crystal  space group  case  theory  remark  result
NbNi  P4/mmm  -  SevenNet-l3i5 (machine-learned potential)  doubtful: it relaxed to a cell whose proportions differ from the given one's by over 8%  elastic constant C44 95.93 GPa; highest zone-centre vibration of the computed cell 252.3 cm⁻¹; Poisson's ratio (Hill average) 0.399; longitudinal speed of sound in a polycrystal 5.896 km/s; transverse speed of sound in a polycrystal 2.421 km/s; elastic Debye temperature 334.3 K
Zr4MnFe3  P4/mmm  -  MACE-MPA-0 (machine-learned potential)  -  elastic constant C44 43.24 GPa; highest zone-centre vibration of the computed cell 232.5 cm⁻¹; Poisson's ratio (Hill average) 0.305; longitudinal speed of sound in a polycrystal 5.178 km/s; transverse speed of sound in a polycrystal 2.741 km/s; elastic Debye temperature 361.1 K
DyH3  P63/mmc  -  MACE-MPA-0 (machine-learned potential)  -  elastic constant C44 45.71 GPa; highest zone-centre vibration of the computed cell 1364 cm⁻¹; Poisson's ratio (Hill average) 0.216; longitudinal speed of sound in a polycrystal 5.069 km/s; transverse speed of sound in a polycrystal 3.050 km/s; elastic Debye temperature 474.4 K
ordered Ta₀.₅Nb₀.₅B₂  #191  superlattice period 1 + 1  PET-OMAD-S (machine-learned potential)  -  elastic constant C44 223.6 GPa; Poisson's ratio (Hill average) 0.215; longitudinal speed of sound in a polycrystal 7.275 km/s; transverse speed of sound in a polycrystal 4.383 km/s; elastic Debye temperature 691.8 K
CaNiPdGeSi  #129  superlattice period 1 + 1  MACE-MPA-0 (machine-learned potential)  -  elastic constant C44 41.08 GPa; highest zone-centre vibration of the computed cell 323.5 cm⁻¹; Poisson's ratio (Hill average) 0.326; longitudinal speed of sound in a polycrystal 4.807 km/s; transverse speed of sound in a polycrystal 2.442 km/s; elastic Debye temperature 316.4 K
Mg₄Ru₂CuAg  #123  superlattice period 1 + 1  PET-OMAD-S (machine-learned potential)  -  elastic constant C44 78.06 GPa; Poisson's ratio (Hill average) 0.281; longitudinal speed of sound in a polycrystal 5.207 km/s; transverse speed of sound in a polycrystal 2.874 km/s; elastic Debye temperature 384.5 K
Yb₄Bi₂O  #139  -  SevenNet-l3i5 (machine-learned potential)  -  elastic constant C44 15.55 GPa; highest zone-centre vibration of the computed cell 287.0 cm⁻¹; Poisson's ratio (Hill average) 0.309; longitudinal speed of sound in a polycrystal 2.836 km/s; transverse speed of sound in a polycrystal 1.491 km/s; elastic Debye temperature 168.4 K
LuNi₂Sb  #194  -  PET-OMat-S (machine-learned potential)  -  elastic constant C44 58.59 GPa; highest zone-centre vibration of the computed cell 208.8 cm⁻¹; Poisson's ratio (Hill average) 0.309; longitudinal speed of sound in a polycrystal 4.262 km/s; transverse speed of sound in a polycrystal 2.240 km/s; elastic Debye temperature 290.4 K
BaCa₂Zn₂In₂  #166  -  PET-MAD-S 1.6 (machine-learned potential)  -  elastic constant C44 17.84 GPa; Poisson's ratio (Hill average) 0.235; longitudinal speed of sound in a polycrystal 3.601 km/s; transverse speed of sound in a polycrystal 2.119 km/s; elastic Debye temperature 225.2 K
Co₄Al₄GaGe  #164  superlattice period 1 + 1  SevenNet-l3i5 (machine-learned potential)  -  elastic constant C44 68.55 GPa; Poisson's ratio (Hill average) 0.309; longitudinal speed of sound in a polycrystal 6.436 km/s; transverse speed of sound in a polycrystal 3.384 km/s; elastic Debye temperature 471.7 K
CdY₃Al₂  #123  -  PET-OMat-S (machine-learned potential)  -  elastic constant C44 58.18 GPa; highest zone-centre vibration of the computed cell 227.8 cm⁻¹; Poisson's ratio (Hill average) 0.286
CrRu3Zn2  P4/mmm  -  MACE-MPA-0 (machine-learned potential)  -  elastic constant C44 123.8 GPa; highest zone-centre vibration of the computed cell 221.0 cm⁻¹; Poisson's ratio (Hill average) 0.310; longitudinal speed of sound in a polycrystal 5.497 km/s; transverse speed of sound in a polycrystal 2.882 km/s; elastic Debye temperature 403.3 K
Li₂WS₃  #167  -  PET-OMat-S (machine-learned potential)  -  elastic constant C44 67.48 GPa; highest zone-centre vibration of the computed cell 435.7 cm⁻¹; Poisson's ratio (Hill average) 0.214; longitudinal speed of sound in a polycrystal 5.433 km/s; transverse speed of sound in a polycrystal 3.278 km/s; elastic Debye temperature 434.4 K
ScZr₃P₂  #107  -  PET-OMAD-S (machine-learned potential)  -  elastic constant C44 70.34 GPa; highest zone-centre vibration of the computed cell 327.4 cm⁻¹; Poisson's ratio (Hill average) 0.281; longitudinal speed of sound in a polycrystal 5.996 km/s; transverse speed of sound in a polycrystal 3.307 km/s; elastic Debye temperature 418.3 K
LaPd₂SbP  #129  -  PET-OMat-S (machine-learned potential)  -  elastic constant C44 30.42 GPa; Poisson's ratio (Hill average) 0.356; longitudinal speed of sound in a polycrystal 4.266 km/s; transverse speed of sound in a polycrystal 2.017 km/s; elastic Debye temperature 246.1 K
YAgTe2  P-3m1  -  PET-OMat-S (machine-learned potential)  -  elastic constant C44 11.92 GPa; highest zone-centre vibration of the computed cell 171.8 cm⁻¹; Poisson's ratio (Hill average) 0.353; longitudinal speed of sound in a polycrystal 3.203 km/s; transverse speed of sound in a polycrystal 1.526 km/s; elastic Debye temperature 166.3 K
Sc₃Bi₂Te  #164  -  PET-OMAD-S (machine-learned potential)  -  elastic constant C44 56.49 GPa; highest zone-centre vibration of the computed cell 221.7 cm⁻¹; Poisson's ratio (Hill average) 0.251; longitudinal speed of sound in a polycrystal 3.954 km/s; transverse speed of sound in a polycrystal 2.279 km/s; elastic Debye temperature 255.9 K
YGaSiGe  #123  superlattice period 1 + 1  SevenNet-0 (machine-learned potential)  -  elastic constant C44 21.27 GPa; Poisson's ratio (Hill average) 0.389; longitudinal speed of sound in a polycrystal 3.772 km/s; transverse speed of sound in a polycrystal 1.609 km/s; elastic Debye temperature 200.5 K
FePd₂Cu  #123  -  EAM (force field)  -  elastic constant C44 76.75 GPa; Poisson's ratio (Hill average) 0.369; longitudinal speed of sound in a polycrystal 4.706 km/s; transverse speed of sound in a polycrystal 2.145 km/s; elastic Debye temperature 303.0 K
Ca4Co3Ir3Pb2  R-3m  1 + 1 superlattice  MACE-MPA-0 (machine-learned potential)  -  elastic constant C44 30.48 GPa; Poisson's ratio (Hill average) 0.335; longitudinal speed of sound in a polycrystal 3.803 km/s; transverse speed of sound in a polycrystal 1.895 km/s; elastic Debye temperature 235.3 K
Hg₅ZnSeSTe₄  #156  superlattice period 1 + 1  Stillinger-Weber (force field)  -  elastic constant C44 15.79 GPa; highest zone-centre vibration of the computed cell 321.4 cm⁻¹; Poisson's ratio (Hill average) 0.344; longitudinal speed of sound in a polycrystal 3.054 km/s; transverse speed of sound in a polycrystal 1.490 km/s; elastic Debye temperature 159.9 K
CrCo2Ru  I-4m2  -  MACE-MPA-0 (machine-learned potential)  -  elastic constant C44 146.3 GPa; highest zone-centre vibration of the computed cell 222.0 cm⁻¹; Poisson's ratio (Hill average) 0.268; longitudinal speed of sound in a polycrystal 6.351 km/s; transverse speed of sound in a polycrystal 3.574 km/s; elastic Debye temperature 521.1 K
MnCo₃Al₂Ga₂  #123  superlattice period 4 + 4  PET-OMat-S (machine-learned potential)  -  elastic constant C44 113.1 GPa; Poisson's ratio (Hill average) 0.294; longitudinal speed of sound in a polycrystal 5.948 km/s; transverse speed of sound in a polycrystal 3.211 km/s; elastic Debye temperature 464.2 K
CaYSeS  #123  superlattice period 1 + 1  MACE-MPA-0 (machine-learned potential)  -  elastic constant C44 32.85 GPa; highest zone-centre vibration of the computed cell 232.8 cm⁻¹; Poisson's ratio (Hill average) 0.232; longitudinal speed of sound in a polycrystal 5.436 km/s; transverse speed of sound in a polycrystal 3.209 km/s; elastic Debye temperature 369.6 K
CrHfC2  I41/amd  -  GGA-PBEsol  -  elastic constant C44 101.1 GPa; highest zone-centre vibration of the computed cell 687.1 cm⁻¹; Poisson's ratio (Hill average) 0.260; longitudinal speed of sound in a polycrystal 6.386 km/s; transverse speed of sound in a polycrystal 3.635 km/s; elastic Debye temperature 551.3 K
SmScAs2  R-3m  -  PET-OMat-S (machine-learned potential)  -  elastic constant C44 58.44 GPa; highest zone-centre vibration of the computed cell 242.0 cm⁻¹; Poisson's ratio (Hill average) 0.251; longitudinal speed of sound in a polycrystal 4.731 km/s; transverse speed of sound in a polycrystal 2.726 km/s; elastic Debye temperature 314.6 K
Hf3N  R-3c  -  SevenNet-l3i5 (machine-learned potential)  -  elastic constant C44 49.38 GPa; Poisson's ratio (Hill average) 0.341; longitudinal speed of sound in a polycrystal 3.919 km/s; transverse speed of sound in a polycrystal 1.925 km/s; elastic Debye temperature 248.2 K
NaRhSe₂  #166  -  PET-OMat-S (machine-learned potential)  -  elastic constant C44 19.27 GPa; Poisson's ratio (Hill average) 0.292; longitudinal speed of sound in a polycrystal 3.940 km/s; transverse speed of sound in a polycrystal 2.135 km/s; elastic Debye temperature 257.4 K
CaZnBiH  #156  -  PET-OMAD-S+D3(BJ) (machine-learned potential)  -  elastic constant C44 32.89 GPa; highest zone-centre vibration of the computed cell 1358 cm⁻¹; Poisson's ratio (Hill average) 0.273; longitudinal speed of sound in a polycrystal 3.528 km/s; transverse speed of sound in a polycrystal 1.970 km/s; elastic Debye temperature 245.1 K
Cs₂Pb₂AsP  #160  superlattice period 1 + 1  PET-OMAD-S (machine-learned potential)  -  elastic constant C44 14.28 GPa; Poisson's ratio (Hill average) 0.256; longitudinal speed of sound in a polycrystal 2.470 km/s; transverse speed of sound in a polycrystal 1.414 km/s; elastic Debye temperature 142.5 K
NaAgCdS₂  #156  -  GGA-PBEsol  -  elastic constant C44 9.48 GPa; highest zone-centre vibration of the computed cell 239.1 cm⁻¹; Poisson's ratio (Hill average) 0.329; longitudinal speed of sound in a polycrystal 3.466 km/s; transverse speed of sound in a polycrystal 1.751 km/s; elastic Debye temperature 211.2 K
Au₂In₂Bi  #164  -  PET-MAD-S 1.6 (machine-learned potential)  -  elastic constant C44 13.07 GPa; highest zone-centre vibration of the computed cell 133.3 cm⁻¹; Poisson's ratio (Hill average) 0.424; longitudinal speed of sound in a polycrystal 2.725 km/s; transverse speed of sound in a polycrystal 0.989 km/s; elastic Debye temperature 114.6 K